Simulation summary

ErRh3Si2 (space group Imma) by r2SCAN → avg. Im ε$_{inter}$ for λ from 800 to 2500 nm 34